First-principles data

Q: What does HSE give for Pt7Cu5 in C2/m (remark: doubtful: it includes the strain energy of another functional's geometry)?
A: The formation energy is -0.1 eV per atom.

Task: estimate the LAK result for Al$_{4}$Rh$_{2}$Ru$_{4}$TaTi in I4mm, #107 (remark: doubtful: it includes the strain energy of another functional's geometry).
Answer: formation energy -0.9 eV per atom

Q: What does HSE06+D3(BJ) give for Cl$_{2}$Mg$_{2}$Te in R$\bar{3}$m, #166?
A: The formation energy is -1.6 eV per atom.

Q: What does SCAN+rVV10 give for Br$_{5}$InTl$_{4}$ in I4/m, #87 (remark: doubtful: it includes the strain energy of another functional's geometry)?
A: The formation energy is -1.0 eV per atom.

Task: estimate the GGA-PBEsol result for Br$_{6}$CrLiRb$_{2}$ in P$\bar{3}$m1, #164.
Answer: formation energy -1.5 eV per atom

Task: estimate the HSE result for P$_{3}$PtTe$_{4}$Y$_{8}$ in R$\bar{3}$m, #166 (remark: doubtful: it includes the strain energy of another functional's geometry).
Answer: formation energy -1.7 eV per atom

Task: estimate the HSE result for Ag$_{2}$S$_{3}$Te in Cc, #9.
Answer: formation energy -0.1 eV per atom

Q: What does GGA-PBEsol give for CHfN$_{2}$Nb$_{2}$ in I4mm, #107?
A: The formation energy is -1.2 eV per atom.